formula, system, theory, remark, "decadic logarithm of the rate in s⁻¹, normalised per bond, with the dissolved molecules in equilibrium with 1 bar of gas at 400 °C", "decadic logarithm of the rate in s⁻¹, normalised per bond, with the dissolved molecules in equilibrium with 1 bar of gas at 900 °C"
amorphous Ta3N5, "reaction Ta-N + CH3OH → Ta-OCH3 + H-N of one molecule with one Ta-N bond, at one 1.98 Å bond picked for a low transition state, with the attacked Ta bonded to 5 N, and the leaving N to 3 Ta at angles of 95° and 159° to the bond", transition-state theory on r2SCAN+rVV10, not checked against measurements; a learned potential made the glass; other bonds change too; the search is unsure in glasses with a metal; the attacked bond doesn't fully break; no tunnelling or back reaction, -5.0, -1.4
HfAl2O5 in the amorphous state, "reaction Hf-O + NH3 → Hf-NH2 + H-O of one molecule with one Hf-O bond, one typical site with d(Hf–O) = 2.12 Å, CN(attacked Hf) = 6 O, CN(leaving O) = 2 Al + 1 Hf, angles at O = 117° and 132° to this bond", transition-state theory on r2SCAN+rVV10, not checked against measurements; a learned potential made the glass; other bonds change too; the search is unsure in glasses with a metal; the attacked bond doesn't fully break; no tunnelling or back reaction, -14.6, -6.4